| Formula | System | Theory | d(Cl–Y) of the new bond in the product [angstrom] |
|---|---|---|---|
| YF3(010) surface | ligand transfer F* + AlCl(CH3)2 → Cl* + AlF(CH3)2, which hands Cl to a top Y atom (originally bonded to 8 F), 1.66 nm² cell | r2SCAN+rVV10 | 2.74 |